## Si-Si scission of SiH₂(NH₂)-SiH₃ by OH⁻, aqueous phase, Si-rich SiN_x cluster model, 3 extra explicit H2O, [etchant] = 1 M, associative pathway
ωB97M-V/SMD//B3LYP-D4 results
remark: this method missed its lab check
ΔEel(separated reactants → product complex): -156.1 kJ/mol

## rhombohedral lanthanum aluminum oxide, point defect As_La, μi = μi(pure element) for every species
hybrid DFT (HSE06) results
remark: a hybrid suits this metal reservoir poorly; not checked against measurements
energy of defect formation with the Fermi level at the gap centre: 8.03 eV
favoured charge state with the Fermi energy at the middle of the band gap: 0.00 e
E_f(q = +2, EF = E_VBM): 6.08 eV
E_f(q = 0, EF = E_VBM): 8.03 eV
E_f(q = -1, EF = E_VBM): 12.10 eV
E_f(q = -2, EF = E_VBM): 16.66 eV

## β-gallia (C2/m, no. 12), Al_Ga-Fe_Ga pair, charge +1, spin 2, on the Ga site with 6 O at a mean 2.00 Å and the Ga site with 6 O at a mean 2.00 Å, about C1 symmetry
PBEsol on HSE06 geometries results
remark: the ground state is unsure
spin population summed over all Al atoms: 0.00 electrons
spin population summed over all Fe atoms: 3.20 electrons
spin population summed over all Ga atoms: 0.05 electrons
spin population summed over all O atoms: 0.74 electrons

## SiHF₃ adsorbed on the Si-terminated HfSi(210) surface (b < c < a)
RPBE//rev-vdW-DF2 results
remark: the same calculation in rev-vdW-DF2 missed its lab check; some starts fell apart, so it may be short-lived
surface binding energy of the adsorbate, Eb (negative if bound): -0.32 eV
ΔEf (vs. HF(g), SiH₄(g), H₂(g)): -3.84 eV

## zinc-blende ZnS (F-43m, no. 216), Ag_Zn-Al_Zn pair, charge 0, atom: Al with 4 S at 2.23 to 2.28 Å, part of the defect
HSE06 ΔSCF on r²SCAN geometries results
remark: such values missed their lab check, which had only other elements
Al 2p core-level binding energy shift relative to substitutional Al on the Zn site in charge state +1: -0.49 eV

## reaction Ni(CH2CHCH2)(Cp)* → Ni(CH2CCH2)(Cp)* + H* on Ni-terminated δ-Ni2Si(100) (axes b < a < c) precovered with 5.7 CH3 per nm², A = 1.05 nm²
harmonic transition-state theory on rev-vdW-DF2 results
remark: this method missed its lab check on clean surfaces' barriers; the layer rearranges into a higher form than its reference, and a lower one may exist; may be too fast, as any rise to the separated fragments isn't counted
log10 of the forward rate coefficient in s⁻¹ at 200 °C: 5.4
log10 of the forward rate coefficient in s⁻¹ at 300 °C: 6.7
log10 of the forward rate coefficient in s⁻¹ at 400 °C: 7.6

## reactant complex of the gas-phase oxidative addition CuCp + HI → CuHCpI, S = 0
ωB97X-D3(BJ) results
entropy relative to the separated reactants at 298 K and 1 bar: -103.0 J/(mol K)
net charge of the first reactant fragment from Hirshfeld population analysis: -0.16 e

## interstitial H atom near the interface of a GeO₂ layer on Ge(111), 2.9 Å into Ge, measured from interface 1, 1 Ge bonds (q = +1), 1 Ge bonds (q = -1)
hybrid DFT (HSE06) results
remark: one site in one model; its depth differs with its charge; this method missed its lab check
effective correlation energy U_eff at charge state 0: 0.00 eV

## lone Fe ad-atom on Rh(100)
transition-state theory on r²SCAN+rVV10 results
remark: this method missed its lab check on barriers; the program warned about an electronic state
adatom hop rate per path along the easy diffusion direction at 25 °C: 0.00065 s⁻¹
adatom hop rate per path along the easy diffusion direction at 100 °C: 0.96 s⁻¹
adatom hop rate per path along the easy diffusion direction at 250 °C: 3900 s⁻¹
adatom hop rate per path along the easy diffusion direction at 400 °C: 390000 s⁻¹

## Na-doped wurtzite Zn₀.₆₇Mg₀.₃₃O with 8.33% cation substitution and compensating O vacancies on 4.17% of O sites, unstressed, one Zn₂₈Mg₁₆Na₄O₄₆ SQS, uniform polarity inversion across the flat-layer hexagonal state
r²SCAN+rVV10 results
remark: this method missed its lab check; real films switch at far lower fields
intrinsic coercive field from max. dE/dP along the path, forward switching: 10.1 MV/cm
intrinsic coercive field for backward switching, from the steepest slope of the energy path: 9.9 MV/cm

## clean rutile SnO₂(110) slab, ordered monolayer of the thiol C12H23F3S (R-SH → RS* + H*, R = 12,12,12-trifluorododecyl, H* on a surface anion), coverage 4.66 molecules nm⁻², 2 per surface cell
rev-vdW-DF2 results
remark: sensitive to the slab's thickness
n(gauche) for the tail bonds: 0 per cell
mean molecule–substrate bond count: 1 per molecule
avg. bond length, adsorbate S to substrate Sn: 2.54 Å

## freestanding 1T-ZrSe₂ monolayer with one Pt adatom
dielectric-dependent range-separated hybrid r²SCAN results
remark: depends on the cell's size; no stable state was found at the charge between them; such values missed their lab check
transition level ε(+2/0) measured from the VBM: 0.21 eV
transition level ε(+2/0) measured down from the CBM: 1.61 eV
position of the +2/0 defect transition level relative to E_vac: -6.29 eV